Calculated properties

## rhombohedral Zn5Hg2S4Se3 (#160)
SOGGA results
remark: doubtful: it includes the strain energy of another functional's geometry
E_f: -0.51 eV per atom

## monoclinic ordered Ta0.5Nb0.5Mo5 (#12)
PBEsol results
E_f: -0.07 eV per atom

## orthorhombic AuAg5 (#47)
LDA results
E_f: -0.03 eV per atom

## tetragonal Ru3Ta (#139)
PBEsol results
E_f: -0.12 eV per atom

## hexagonal NiZrGe (#189)
LDA results
remark: doubtful: it includes the strain energy of another functional's geometry
E_f: -0.80 eV per atom

## BaAg2SeTe (P3m1)
r2SCAN results
E_f: -0.96 eV per atom

## In3Ga3Sb2As4 (Cm)
r2SCAN+D3(BJ)-ATM results
E_f: -0.29 eV per atom

## Cs2SrSn2S4 (C2/m)
r2SCAN results
E_f: -1.30 eV per atom